DFT results

Calculations on a free-standing (011) slab of monoclinic (P21/c) HfO₂ with 8 cation layers (bare surfaces) with one-shot HSE06 on r²SCAN+rVV10 orbitals and geometries (remark: not checked against measurements; the k-mesh can miss a band edge) yield an electron affinity (from the bulk band edge, mean of both faces) of 1.35 eV.

With HSE06 on r²SCAN+rVV10 geometries, we obtain for an unsupported 6-cation-layer (001) slab cleaved from ferroelectric o-Hf₀.₅Zr₀.₅O₂ (Pca21) (polar axis c, Hf and Zr in alternate planes, at -1.5% biaxial strain, with 1 × (OH⁻ added on the positive face and H⁺ added on the negative face) per 26 Å² cell) (remark: not checked against measurements; sensitive to the arrangement of H; the k-mesh can miss a band edge) an electron affinity (from the bulk band edge, polarization's positive face) of 1.79 eV and an electron affinity (from the bulk band edge, polarization's negative face) of 2.18 eV.

Calculations on an unsupported 6-cation-layer (010) slab cleaved from ferroelectric o-ZrO₂ (Pca21) (c-axis polarization, substitution of 2 F for one O on both sides of the slab (1 per side, cell area 27 Å²)) with r²SCAN+rVV10 (remark: not checked against measurements; the k-mesh can miss a band edge) yield an electron affinity (from the bulk band edge, mean of both faces) of 4.47 eV.